BEEF-vdW predicts that RbNa2TaSe4 (space group I-42m) (remark: doubtful: it includes the strain energy of another functional's geometry) has a formation enthalpy of -1.07 eV per atom.
PET-MAD-S 1.6 (machine-learned potential) predicts that LaYGeSe (space group R3m) (remark: without LO-TO splitting) has a highest-frequency Γ mode without LO–TO splitting of 183 1/cm.
DFT-r2SCAN predicts that C replacing S in Zr3N2S (space group P6_3/mmc) (substitution level 1/6) has a near-Fermi-level density of states (DOS, window half-width ≈ 0.4 eV) of 0.346 states/eV per atom.
DFT (LDA) gives ordered Sn0.3Si0.7 (space group Imm2) a near-Fermi-level density of states (DOS, window half-width ≈ 0.4 eV) of 0.109 states/eV per atom.
DFT-HSE06 predicts that a (001) slab of Sr2CuP2O8 (space group C2/m) (slab thickness = 12.6 Å) (remark: not the ground state) has a largest on-site spin moment of 0.767 μ_B.
AM05+U gives N replacing O (site 3 of 4) in Rb4CuSi2O7 (space group P-1) (substitution level 1/14) a total magnetization of the cell of 3 μ_B and a largest on-site spin moment of 0.574 μ_B.
optB88-vdW gives a neutral vacant C site (site 3 of 3) in TiTa3Nb2C3 (space group P3m1) (36 atoms per supercell, pure elements as reference) (remark: doubtful: it includes the strain energy of another functional's geometry) a formation energy of 2.70 eV.
r²SCAN-L gives a neutral vacant Ga site in SrCuGaSi2 (space group I-4m2) (supercell of 25 atoms) a near-Fermi-level density of states (DOS, window half-width ≈ 0.4 eV) of 0.261 states/eV per atom.